Calculated properties

Compound & Symmetry & Method & Calculated least direct gap [eV] & Calculated band gap with spin-orbit coupling [eV] & Calculated least direct gap with spin-orbit coupling [eV] \\
\hline
tetragonal Cs2TlI5 & I4mm & HSE06 & 1.42 & 1.07 & 1.15 \\